Computed values

MgTiZn2 (Fm-3m) / PBEsol / bulk elastic modulus: 91 GPa
Ge2Ru (Pnnm) / HSE06 / bulk elastic modulus: 100 GPa
AlInY4Zn2 (R-3m) / PET-OMAD-S (machine-learned potential) / bulk elastic modulus: 60 GPa
Fe2NiW (P4/mmm) / PET-OMat-S (machine-learned potential) / bulk elastic modulus: 195 GPa